First-principles data

[r2SCAN+rVV10] Ra₃SnSeS₃ in R3m, rhombohedral: E_form = -1.8 eV/atom